Computed values

| Compound | System | Method | Remark | Result |
|---|---|---|---|---|
| N on O's site in amorphous InGaZnO4 (cooled at 270 K/ps) | at an O site originally bonded to Ga at 1.83 Å, Zn at 2.02 Å, In at 2.14 Å, In at 2.21 Å | HSE06 (relaxed in HSE06) | a learned potential made the glass; not checked against measurements, and a related check on crystals missed; one site in one model | effective U of the defect -0.03 eV |
| OH-terminated α-cristobalite SiO2(101) bearing 4.9 single Si–OH groups per square nanometer | C atom (in C12H15HfO; bonded to 3 C and Hf; one of 2 alike) of the adsorbed product of the step O-Hf(MeCp)2(OMe)* + H2O + H2O → O-Hf(MeCp)2(OH)* + MeOH + H2O (earlier: Hf(MeCp)2Me(OMe) binds at O-H and loses Me as CH4), surface concentration Γ = 0.61 nm⁻² | HSE06 ΔSCF on r²SCAN+rVV10 geometries | not checked against measurements; the product may have lower forms | core-level C 1s binding-energy shift (relative to C bonded to 3 C and Hf in gaseous Hf(MeCp)2Me(OMe)) 0.54 eV |